Simulation summary

Compound & System & Method & Remark & C_Q(¹⁷O) [MHz] & η (EFG) \\
\hline
amorphous form of InGaZnO4 & O atom (bonded to 2 Ga and 1 Zn; 3.35 Å from the defect) at an O vacancy holding one H (charge -1; as H on metal; the missing O was bonded to 1 In, 1 Ga and 2 Zn; nearest metals Ga at 2.0 Å, In at 2.1 Å, Zn at 2.3 Å, Zn at 2.4 Å and In at 3.6 Å) & r²SCAN & such values missed their lab check; a learned potential made the glass; it may ionize in a larger cell; metals trap two of the electrons, and in HSE06 such forms are almost never as stable as charge +1 & 4.56 & 0.53 \\